Calculated properties

formula; case; functional; remark; result
Si2H6 adsorbed on W(110), with half a layer of O in threefold hollows (2×1); coverage 0.88 per nm², intact; rev-vdW-DF2; "not checked against measurements; at best metastable, as a reacted form is lower in r2SCAN+rVV10"; adsorption energy (negative if bound) -0.52 eV
amorphous InGaZnO₄ generated with a cooling rate of 270 K/ps; nearest metal to an H on metal at interstitial H (charge -1); LAK ΔSCF on r²SCAN geometries; "not checked against measurements; a learned potential made the glass; without the cell's charged background, about 0.2 eV higher per unit of positive charge; some sites include a lasting rearrangement of the glass; most sites probably have a lower form"; "core-level In 3d binding-energy shift (relative to its element's mean in the defect-free film, lowest of 6 sites where that is In) -0.66 eV; core-level In 3d binding-energy shift (relative to its element's mean in the defect-free film, highest of 6 sites where that is In) 0.21 eV"